First-principles data

At the r2SCAN level, an O atom (bonded to 1 Ga and 2 Zn; 3.95 Å from the defect) at interstitial H (charge +1; as a hydroxyl; nearest metals Ga at 2.3 Å, Ga at 2.3 Å, Zn at 2.5 Å, In at 2.9 Å and In at 3.0 Å) in a-InGaZnO4 at a low density of 5.53 g/cm³ (remark: not checked against measurements; a learned potential made the glass; includes a lasting rearrangement of the glass; without the cell's charged background, about 0.2 eV higher per unit of positive charge; with the core hole its sign may differ) shows an initial-state O 1s binding-energy shift (relative to its element's mean in the defect-free film) of -0.21 eV and an initial-state O 1s binding-energy shift (relative to the same atom without the defect) of -0.07 eV.